compound; case; theory; remark; common logarithm of the rate constant of the back reaction in s⁻¹ per site, at 300 °C and unit coverages
surface reaction O2(ad) → 2 O(ad) on Ru(0001) with coadsorbed PF3 (2.9 nm⁻²); 1.02 nm² cell; harmonic transition-state theory on optB88-vdW//rev-vdW-DF2; "the same calculation in rev-vdW-DF2 missed its lab check on clean surfaces' barriers; the saddle is mainly another motion than the bond's breaking"; -21.3